Calculated properties

Task: estimate the DFT (r2SCAN) result for the (11-20) surface of Cu₃Ni (R-3m) (d_slab = 3.7 Å).
Answer: WF 4.45 eV

Task: estimate the DFT (PBEsol) result for a neutral Cu interstitial in GaB2As3 (P3m1) (24-atom cell).
Answer: largest host-atom relaxation distance 0.349 Å

Q: What does HSE06@PBE give for a neutral Te vacancy (site 5 of 6) in CdZn5Te6 (P1) (24-atom cell)?
A: The theoretical largest spacing between adjacent energy levels near the Fermi level is 1.764 eV and the theoretical energy of the lowest unoccupied state relative to the highest occupied state is 1.764 eV.

Task: estimate the DFT (PBE) result for the (10-10) surface of MoPRu (P-62m) (d_slab = 10.5 Å).
Answer: specific surface energy 2.51 J/m2

Q: What does PET-OMAD-S (machine-learned potential) give for ordered AlP₀.₅As₀.₅ (Pm)?
A: The formation energy per atom is -0.49 eV per atom.

Q: What does BLYP give for W3Mo5N8 (P-6m2)?
A: The density of states N(E) averaged over approximately E_F ± 0.4 eV is 0.402 states/eV per atom.

Task: estimate the DFT (PBEsol) result for the (1 1 0) surface of molybdenum tetraboride (MoB₄) (Immm) (d_slab = 10.1 Å).
Answer: WF 5.13 eV

Q: What does DFT (PBE) give for substitutional indium on the tin site in Cd₃SnTe₄ (P4/mmm) (substituted fraction x = 1/4)?
A: The density of states N(E) averaged over approximately E_F ± 0.4 eV is 0.264 states/eV per atom.